DFT results

When LiZrPt2 in P63/mmc, hexagonal (element: Zr) is calculated with DFT-r2SCAN, the mean Zr 3d5/2 core-level shift due to screening is 0.19 eV.